Computed values

HSE run on cubic Y2O3 (Ia-3), Ca on Y's site next to Hf on Y's site, charge +1, spin 1/2, on the Y site with 6 O at a mean 2.28 Å and the Y site with 6 O at a mean 2.28 Å, about C1 symmetry, nucleus: O with 3 Y at 2.24 to 2.29 Å and 1 Ca at 2.35 Å, 2.95 Å from the atom with the most spin finished: spin-up minus spin-down p occupation in the atom's PAW sphere = 0.023 electrons